DFT results

CuNi2Co4 [P3m1], Ag-for-Ni substitution (site 3 of 4), doped with 25% silver
functional: WC
density of states within about 0.4 eV of the Fermi energy: 0.956 states/eV per atom
spin polarization near E_F: -58.96 %
total magnetic moment per cell: 14.7 μ_B
maximum site-projected spin moment: 1.678 μ_B

RhIr3(0001) slab [P6_3/mmc], film thickness 11.0 Å
functional: r2SCAN+rVV10
density of states within about 0.2 eV of the Fermi energy: 1.329 states/eV per atom